crystal, symmetry, system, theory, remark, result, expt.
tetragonal TiSnSe₄, "I4̄m2, no. 119", -, PBE, -, density 4.641 g/cm³; average nearest-neighbour interatomic distance 2.575 Å; lattice parameter along the a axis 5.250 Å; c-axis lattice parameter 12.53 Å; mean Se-site bond distance (CN = 3) 2.649 Å, -
monoclinic WTi, "P2₁/m, no. 11", -, PBEsol, -, density 12.23 g/cm³; average nearest-neighbour interatomic distance 2.695 Å; lattice parameter along the a axis 2.745 Å; b-axis length 4.463 Å; c-axis lattice parameter 5.227 Å; lattice parameter β (conventional cell) 100.7 °, -
orthorhombic Al₄PAs₃, "Amm2, no. 38", -, PBE, -, density 3.305 g/cm³; average nearest-neighbour interatomic distance 2.436 Å; lattice parameter along the a axis 4.015 Å; b-axis length 8.026 Å; c-axis lattice parameter 11.34 Å; mean Al-site bond distance (CN = 4) 2.457 Å, -
cubic AgAu₂Pt, "F4̄3m, no. 216", -, PBEsol, -, density 17.65 g/cm³; average nearest-neighbour interatomic distance 2.771 Å; lattice parameter along the a axis 6.400 Å; mean Pt-site bond distance (CN = 8) 2.771 Å, -
T1-phase NaNbO₃, -, -, PBEsol, -, density 4.624 g/cm³; average nearest-neighbour interatomic distance 2.074 Å; lattice parameter along the a axis 7.721 Å; b-axis length 7.806 Å; c-axis lattice parameter 7.812 Å; minimum distance from Nb to any other atom 1.978 Å, "NaNbO3 (lueshite, Pbcm): density = 4.44 g/cm³"
Co3Ni3GeSi2, Pm, -, PBEsol, -, density 7.942 g/cm³; average nearest-neighbour interatomic distance 2.273 Å; lattice parameter along the a axis 5.851 Å; b-axis length 3.348 Å; c-axis lattice parameter 5.912 Å; lattice parameter β (conventional cell) 119.6 °, -
trigonal InGaAlSb₃, "P3m1, no. 156", -, PBEsol, -, density 5.181 g/cm³; average nearest-neighbour interatomic distance 2.684 Å; lattice parameter along the a axis 4.430 Å; c-axis lattice parameter 10.88 Å; mean Sb-site bond distance (CN = 4) 2.716 Å, -
tetragonal Sn₃C₂Ge, "I4̄m2, no. 119", -, PBE, -, density 6.162 g/cm³; average nearest-neighbour interatomic distance 2.319 Å; lattice parameter along the a axis 3.847 Å; c-axis lattice parameter 16.49 Å; average distance from the Sn site to its first coordination shell 2.270 Å, -
hexagonal NbPI, "P6̄m2, no. 187", -, PBE+D3(BJ), -, density 6.391 g/cm³; average nearest-neighbour interatomic distance 2.663 Å; lattice parameter along the a axis 3.475 Å; c-axis lattice parameter 12.46 Å; mean I-site bond distance (CN = 3) 2.818 Å, -
Ta2NbAl9, C2/m, -, r²SCAN, -, density 6.169 g/cm³; average nearest-neighbour interatomic distance 2.708 Å; lattice parameter along the a axis 13.79 Å; b-axis length 5.420 Å; c-axis lattice parameter 5.050 Å; lattice parameter β (conventional cell) 95.70 °, -
rhombohedral Mn₂FeCuSb₂, "R3m, no. 160", -, PBE, -, density 7.439 g/cm³; average nearest-neighbour interatomic distance 2.538 Å; lattice parameter along the a axis 4.198 Å; c-axis lattice parameter 20.75 Å; mean Fe-site bond distance (CN = 8) 2.539 Å, -
cubic Fe₃Co, "Pm3̄m, no. 221", -, PBEsol, doubtful, density 9.554 g/cm³; average nearest-neighbour interatomic distance 2.405 Å; lattice parameter along the a axis 3.402 Å; mean Co-site bond distance (CN = 12) 2.405 Å, -
tetragonal Sr₂PbGeO₆, "P4/mmm, no. 123", -, PBEsol, -, density 6.926 g/cm³; average nearest-neighbour interatomic distance 2.103 Å; lattice parameter along the a axis 4.061 Å; c-axis lattice parameter 8.013 Å; mean Ge-site bond distance (CN = 6) 1.958 Å, -
tetragonal Li₂PbTa₂O₇, "I4/mmm, no. 139", -, PBEsol, -, density 8.106 g/cm³; average nearest-neighbour interatomic distance 2.038 Å; lattice parameter along the a axis 3.960 Å; c-axis lattice parameter 18.16 Å; mean Ta-site bond distance (CN = 6) 1.989 Å, -
VTa2NbN4, P3m1, -, PBE, -, density 9.299 g/cm³; average nearest-neighbour interatomic distance 1.947 Å; lattice parameter along the a axis 3.133 Å; c-axis lattice parameter 11.80 Å; mean V-site bond distance (CN = 4) 1.918 Å, -
pyrochlore Y2Hf2O7, Fd-3m, -3% biaxial strain in the (001) plane, PBEsol, -, density 7.983 g/cm³; average nearest-neighbour interatomic distance 2.086 Å; smallest first-neighbour distance of yttrium 2.220 Å; longest center-to-vertex distance in the Y coordination polyhedron 2.443 Å; perpendicular strain ε⊥ along the (001) normal 2.089 %, -
tetragonal HfZr₃Se₈, "I4̄2m, no. 121", -, PBE, -, density 6.166 g/cm³; average nearest-neighbour interatomic distance 2.656 Å; lattice parameter along the a axis 6.571 Å; c-axis lattice parameter 13.52 Å; mean Se-site bond distance (CN = 2) 2.691 Å, -
GeSSe, C2, C2 order, PBEsol, -, density 4.036 g/cm³; average nearest-neighbour interatomic distance 2.290 Å; lattice parameter along the a axis 8.094 Å; b-axis length 9.245 Å; c-axis lattice parameter 8.079 Å; lattice parameter β (conventional cell) 90.05 °, GeSSe (β): density = 3.6 g/cm³ (after shock compression)
rhombohedral CrWN₂, "R3̄m, no. 166", -, PBEsol, not the ground state, density 11.71 g/cm³; average nearest-neighbour interatomic distance 2.080 Å; lattice parameter along the a axis 2.917 Å; c-axis lattice parameter 15.23 Å; mean W-site bond distance (CN = 6) 2.170 Å, -
rock-salt YSb, Fm-3m, -, PBEsol, -, density 6.105 g/cm³; average nearest-neighbour interatomic distance 3.060 Å; lattice parameter along the a axis 6.120 Å; mean Y-site bond distance (CN = 6) 3.060 Å, "density = 5.97 g/cm³ (298 K), a = 6.165 Å (NaCl type)"
trigonal MgCo₂O₃, "P3m1, no. 156", -, PBE, -, density 4.404 g/cm³; average nearest-neighbour interatomic distance 1.973 Å; lattice parameter along the a axis 3.259 Å; c-axis lattice parameter 15.59 Å; mean Co-site bond distance (CN = 4) 1.984 Å, -
cubic KIrIn, "F4̄3m, no. 216", -, PBE, -, density 7.274 g/cm³; average nearest-neighbour interatomic distance 2.950 Å; lattice parameter along the a axis 6.812 Å; mean Ir-site bond distance (CN = 8) 2.950 Å, -
KFeCl4, P21/c, spins alternating (010) planes, r²SCAN, -, density 2.255 g/cm³; average nearest-neighbour interatomic distance 2.369 Å, -
tetragonal K₂CuCl₄, "P4/mmm, no. 123", -, r²SCAN, not the ground state, density 2.296 g/cm³; average nearest-neighbour interatomic distance 2.549 Å; lattice parameter along the a axis 7.111 Å; c-axis lattice parameter 4.054 Å; mean Cu-site bond distance (CN = 4) 2.273 Å, -
trigonal BeH₂, "P3₁21, no. 152", -, PBE, -, density 0.780 g/cm³; average nearest-neighbour interatomic distance 1.431 Å; lattice parameter along the a axis 4.212 Å; c-axis lattice parameter 4.582 Å; mean H-site bond distance (CN = 2) 1.433 Å, BeH2 (amorphous): density = 0.65 g/cm³ (298 K)
orthorhombic HfSnO₄, "Cmmm, no. 65", -, PBEsol, -, density 8.122 g/cm³; average nearest-neighbour interatomic distance 2.073 Å; lattice parameter along the a axis 6.774 Å; b-axis length 6.825 Å; c-axis lattice parameter 3.195 Å; mean Hf-site bond distance (CN = 6) 2.072 Å, -
trigonal LaGdO₂Te, "P3m1, no. 156", -, PBE, -, density 7.090 g/cm³; average nearest-neighbour interatomic distance 2.515 Å; lattice parameter along the a axis 4.067 Å; c-axis lattice parameter 7.452 Å; mean Te-site bond distance (CN = 12) 3.476 Å, -
CaCdF4, Cmmm, -, PBEsol, -, density 4.094 g/cm³; average nearest-neighbour interatomic distance 2.226 Å; lattice parameter along the a axis 7.207 Å; b-axis length 7.284 Å; c-axis lattice parameter 3.531 Å; mean Cd-site bond distance (CN = 6) 2.236 Å, -
monoclinic Na₂CoHfO₄, "C2/m, no. 12", -, PBE, -, density 6.158 g/cm³; average nearest-neighbour interatomic distance 2.179 Å; lattice parameter along the a axis 11.07 Å; b-axis length 3.148 Å; c-axis lattice parameter 5.443 Å; lattice parameter β (conventional cell) 98.78 °, -
PtCu5, P2/m, -, PBE, -, density 11.15 g/cm³; average nearest-neighbour interatomic distance 2.556 Å; lattice parameter along the a axis 4.438 Å; b-axis length 2.714 Å; c-axis lattice parameter 6.345 Å; lattice parameter β (conventional cell) 92.33 °, -
tetragonal Mg₂STe, "P4̄m2, no. 115", -, PBE, -, density 3.064 g/cm³; average nearest-neighbour interatomic distance 2.581 Å; lattice parameter along the a axis 4.322 Å; c-axis lattice parameter 6.042 Å; mean Mg-site bond distance (CN = 4) 2.642 Å, -
rhombohedral Cd₂SbCl, "R3m, no. 160", -, PBE+D3(BJ), -, density 4.839 g/cm³; average nearest-neighbour interatomic distance 2.764 Å; lattice parameter along the a axis 4.719 Å; mean Sb-site bond distance (CN = 4) 2.734 Å, -